First-principles data

At the HSE level, an ordinary C-O bond near the interface of SiO$_{2}$ with 4H-SiC(1$\bar{1}$00) (0.4 Å into the amorphous SiO2 from interface 1, total charge 0, reaction: C-O + H2O → C-OH + H-O) (remark: one path at one site in one model; may include a change elsewhere in the stack; more than one step, with one saddle converged; the reactants have a lower arrangement; not checked against measurements) shows an energy barrier from the initial state to the transition state of 2.10 eV.
At the HSE level, In on Zn's site next to N on O's site in wurtzite ZnO (P63mc) (charge +1, spin 1/2, about C1 symmetry, nucleus: N with 3 Zn at 1.98 to 2.12 Å and 1 In at 2.07 Å, part of the defect and with the most spin) shows a ¹⁴N isotropic hyperfine coupling constant of 18.7 MHz, an axial part b of the ¹⁴N hyperfine interaction (A∥ = a$_{iso}$ + 2b) of 32.2 MHz, a ¹⁴N NQCC of 5.27 MHz, a quadrupole asymmetry parameter of 0.30, a site spin magnetisation (Voronoi-cell integration) of 0.703 electrons and a spin-up minus spin-down s occupation in the atom's PAW sphere of 0.016 electrons.
At the r²SCAN level, Co substituting for Ti at the (113) twin boundary in C54 TiSi$_{2}$ (solute loading 1.4 atoms nm⁻², a the shortest axis, c the longest) shows a smallest distance between an cobalt atom and any silicon atom of 2.28 angstrom, a Co solute Bader net charge of -0.60 e and an increase in normal expansion over the pure, solute-free grain boundary of -0.05 angstrom.
According to GGA-PBEsol, the step along [1-12] on the (110) surface of Rh (Fm-3m) (unreconstructed, one layer high, from the vicinal (7 5 -1) surface with terraces 6.5 Å wide, mean over the Rh atoms with 11 neighbours within 3.20 Å) has a z − z$_{bulk}$ (z along the outward normal of the vicinal surface) of 0.03 angstrom, an average relative bond-length change Δd/d$_{bulk}$ of -0.5 % and an occupied d-band center relative to the Fermi level of -3.00 eV.